Simulation summary

crystal & system & functional & remark & segregation energy from the same sort of site in bulk NiAl (negative if bound) at the most stable site [eV] \\
\hline
interstitially H-doped Σ9 (221)[1-10] STGB in NiAl (structure type CsCl) & boundary loaded with 1.35 solute atoms per nm² & RPBE & not checked against measurements; a lower structure may exist & -0.52 \\